DFT results

* periclase (magnesium oxide), fluorine substituting for oxygen paired with a magnesium vacancy, charge-state-specific ground-state geometry: HSE06 (remark: the supercell may bias an open shell's anisotropy; not checked against measurements) slope of the formation energy with tensile biaxial strain in the (001) plane (charge 0, minimum over orientations) -73 meV/%, slope of the formation energy with tensile biaxial strain in the (001) plane (charge 0, maximum over orientations) -6 meV/%, slope of the formation energy with tensile strain under uniaxial stress along [110] (charge 0, minimum over orientations) -35 meV/%, slope of the formation energy with tensile strain under uniaxial stress along [110] (charge 0, maximum over orientations) -3 meV/%
* baddeleyite (zirconium dioxide), tin substituting for zirconium, charge-state-specific ground-state geometry: HSEsol (remark: the supercell may bias an open shell's anisotropy; not checked against measurements) slope of the formation energy with tensile biaxial strain in the (001) plane (charge +1, Fermi level at the valence band top) 21 meV/%, slope of the formation energy with tensile strain under uniaxial stress along [100] (charge +1, Fermi level at the valence band top) 13 meV/%
* corundum (aluminum oxide), gallium substituting for aluminum, charge-state-specific ground-state geometry: HSEsol (remark: the supercell may bias an open shell's anisotropy; not checked against measurements) slope of the formation energy with tensile biaxial strain in the (001) plane (charge +1, Fermi level at the valence band top) -50 meV/%, slope of the formation energy with tensile strain under uniaxial stress along [100] (charge +1, Fermi level at the valence band top, minimum over orientations) -21 meV/%, slope of the formation energy with tensile strain under uniaxial stress along [100] (charge +1, Fermi level at the valence band top, maximum over orientations) -16 meV/%
* alpha-quartz SiO2 in P3221, Nb on Si's site, in its lowest form at each charge: r2SCAN (remark: the supercell may bias an open shell's anisotropy; not checked against measurements) slope of the formation energy with tensile biaxial strain in the (001) plane (charge 0) -36 meV/%, slope of the formation energy with tensile strain under uniaxial stress along [100] (charge 0, minimum over orientations) -30 meV/%, slope of the formation energy with tensile strain under uniaxial stress along [100] (charge 0, maximum over orientations) 13 meV/%
* ferroelectric orthorhombic hafnia, magnesium substituting for hafnium paired with an oxygen vacancy, charge-state-specific ground-state geometry: r2SCAN (remark: the supercell may bias an open shell's anisotropy; not checked against measurements) slope of the formation energy with tensile biaxial strain in the (001) plane (charge -1, Fermi level at the valence band top) 36 meV/%, slope of the formation energy with tensile strain under uniaxial stress along [100] (charge -1, Fermi level at the valence band top) 41 meV/%
* IGZO in P2/m, nitrogen substituting for oxygen paired with a gallium vacancy, ordered cation distribution, stable (not metastable) configuration for each charge state: r2SCAN (remark: the pair may not be bound; the supercell may bias an open shell's anisotropy; not checked against measurements) slope of the formation energy with tensile biaxial strain in the (001) plane (charge -3, Fermi level at the valence band top) -254 meV/%, slope of the formation energy with tensile strain under uniaxial stress along [100] (charge -3, Fermi level at the valence band top) -32 meV/%
* diamond-cubic germanium in Fd-3m, nitrogen substitutional paired with an interstitial hydrogen atom, charge-state-specific ground-state geometry: r2SCAN (remark: unreliable, as a carrier is only weakly bound) slope of the formation energy with tensile biaxial strain in the (001) plane (charge -1, Fermi level at the valence band top) 28 meV/%, slope of the formation energy with tensile strain under uniaxial stress along [110] (charge -1, Fermi level at the valence band top, minimum over orientations) -19 meV/%, slope of the formation energy with tensile strain under uniaxial stress along [110] (charge -1, Fermi level at the valence band top, maximum over orientations) 46 meV/%
* sinoite (disilicon dinitride oxide), copper substituting for silicon, charge-state-specific ground-state geometry: HSE06 (remark: the supercell may bias an open shell's anisotropy; not checked against measurements) slope of the formation energy with tensile biaxial strain in the (001) plane (charge -2, Fermi level at the valence band top) -228 meV/%, slope of the formation energy with tensile strain under uniaxial stress along [100] (charge -2, Fermi level at the valence band top) -114 meV/%
* rutile tin dioxide in P4$_2$/mnm, tungsten substituting for tin, charge-state-specific ground-state geometry: HSE06 (remark: the supercell may bias an open shell's anisotropy; not checked against measurements) slope of the formation energy with tensile biaxial strain in the (001) plane (charge +1, Fermi level at the valence band top) 94 meV/%, slope of the formation energy with tensile strain under uniaxial stress along [100] (charge +1, Fermi level at the valence band top) 20 meV/%
* bixbyite In2O3 in Ia-3, vanadium (V, which isn't a vacancy) on In's site, in its lowest form at each charge: HSE06 (remark: the supercell may bias an open shell's anisotropy; not checked against measurements) slope of the formation energy with tensile biaxial strain in the (001) plane (charge +1, Fermi level at the valence band top, minimum over orientations) 80 meV/%, slope of the formation energy with tensile biaxial strain in the (001) plane (charge +1, Fermi level at the valence band top, maximum over orientations) 106 meV/%, slope of the formation energy with tensile strain under uniaxial stress along [110] (charge +1, Fermi level at the valence band top, minimum over orientations) 15 meV/%, slope of the formation energy with tensile strain under uniaxial stress along [110] (charge +1, Fermi level at the valence band top, maximum over orientations) 39 meV/%
* β-gallium(III) oxide in C2/m, molybdenum substituting for gallium, charge-state-specific ground-state geometry: HSE06 (remark: the supercell may bias an open shell's anisotropy; not checked against measurements) slope of the formation energy with tensile biaxial strain in the (001) plane (charge +1, Fermi level at the valence band top) -75 meV/%, slope of the formation energy with tensile strain under uniaxial stress along [100] (charge +1, Fermi level at the valence band top) -4 meV/%
* HfZrO4 in Pc, Si on Hf's site next to a vacancy of O, an ordered alloy, in its lowest form at each charge: r2SCAN (remark: the supercell may bias an open shell's anisotropy; not checked against measurements) slope of the formation energy with tensile biaxial strain in the (001) plane (charge -1, Fermi level at the valence band top) -45 meV/%, slope of the formation energy with tensile strain under uniaxial stress along [100] (charge -1, Fermi level at the valence band top) 20 meV/%
* cubic yttria in Ia-3, oxygen–yttrium divacancy, charge-state-specific ground-state geometry: HSE06 (remark: the supercell may bias an open shell's anisotropy; not checked against measurements) slope of the formation energy with tensile biaxial strain in the (001) plane (charge -2, Fermi level at the valence band top, minimum over orientations) -112 meV/%, slope of the formation energy with tensile biaxial strain in the (001) plane (charge -2, Fermi level at the valence band top, maximum over orientations) -79 meV/%, slope of the formation energy with tensile strain under uniaxial stress along [110] (charge -2, Fermi level at the valence band top, minimum over orientations) -82 meV/%, slope of the formation energy with tensile strain under uniaxial stress along [110] (charge -2, Fermi level at the valence band top, maximum over orientations) 7 meV/%
* β-silicon nitride, oxygen substituting for nitrogen paired with an interstitial oxygen atom, charge-state-specific ground-state geometry: DD-r2SCAN (remark: the supercell may bias an open shell's anisotropy; not checked against measurements) slope of the formation energy with tensile biaxial strain in the (001) plane (charge 0) -152 meV/%, slope of the formation energy with tensile strain under uniaxial stress along [100] (charge 0, minimum over orientations) -60 meV/%, slope of the formation energy with tensile strain under uniaxial stress along [100] (charge 0, maximum over orientations) -34 meV/%
* rutile germania, silicon substituting for germanium paired with a germanium vacancy, charge-state-specific ground-state geometry: DD-r2SCAN (remark: the supercell may bias an open shell's anisotropy; not checked against measurements) slope of the formation energy with tensile biaxial strain in the (001) plane (charge -2, Fermi level at the valence band top) -167 meV/%, slope of the formation energy with tensile strain under uniaxial stress along [100] (charge -2, Fermi level at the valence band top, minimum over orientations) -66 meV/%, slope of the formation energy with tensile strain under uniaxial stress along [100] (charge -2, Fermi level at the valence band top, maximum over orientations) -22 meV/%
* hexagonal lanthana, cobalt substituting for lanthanum, charge-state-specific ground-state geometry: HSE06 (remark: the supercell may bias an open shell's anisotropy; not checked against measurements) slope of the formation energy with tensile biaxial strain in the (001) plane (charge 0) 168 meV/%, slope of the formation energy with tensile strain under uniaxial stress along [100] (charge 0, minimum over orientations) 19 meV/%, slope of the formation energy with tensile strain under uniaxial stress along [100] (charge 0, maximum over orientations) 34 meV/%
* anatase (titanium dioxide), magnesium substituting for titanium paired with nitrogen substituting for oxygen, charge-state-specific ground-state geometry: r2SCAN (remark: the supercell may bias an open shell's anisotropy; not checked against measurements) slope of the formation energy with tensile biaxial strain in the (001) plane (charge 0) -127 meV/%, slope of the formation energy with tensile strain under uniaxial stress along [100] (charge 0, minimum over orientations) -107 meV/%, slope of the formation energy with tensile strain under uniaxial stress along [100] (charge 0, maximum over orientations) 5 meV/%